DFT results

Compound & Symmetry & Functional & Lowest optical phonon at the zone centre (negative if imaginary) [cm⁻¹] \\
\hline
Ga5AlP4As2 & Cm, monoclinic & GFN1-xTB (tight binding) & 63.35 \\